Calculated properties

Task: estimate the PBEsol result for Ir₃O₈Ti [#12] (at 10 GPa).
Answer: mean density of states in a window of roughly ±0.4 eV centred on E_F 0.394 states/eV per atom

Task: estimate the PBEsol result for Ba₂O₆PbTi [#225].
Answer: static k value 45

Task: estimate the LDA result for Zn4S3Se [P3m1] (+1% biaxial strain in the (11-20) plane).
Answer: calculated min. direct gap 1.225 eV

Q: What does rigid-ion Morse (force field) give for MgZn5O6 [P31m] (-2.25% biaxial strain in the (0001) plane)?
A: The V/N is 11 Å^3/atom.

Task: estimate the PBEsol result for GaO₃Y [#148] (ordering with R-3 symmetry, 71% of pairs unlike).
Answer: V/N 12 Å^3/atom

Q: What does MS2 give for V2CO [P-6m2] (remark: doubtful: it includes the strain energy of another functional's geometry)?
A: The formation enthalpy is -1.1 eV per atom.

Q: What does PBEsol give for InAl [Pm-3m]?
A: The V/N is 21 Å^3/atom.

Q: What does LDA give for HfMo₂Si₂Zr [#26] (-0.8% (001) biaxial strain)?
A: The mean density of states in a window of roughly ±0.4 eV centred on E_F is 0.473 states/eV per atom.